Calculated properties

- monoclinic AlGaSc2O6 in Cm: DFT-PBEsol volume 11.0 Å³/atom
- cubic Al3GaN4 in P-43m, (001) biaxial strain, ε = -1%: DFT-PBE volume 11.0 Å³/atom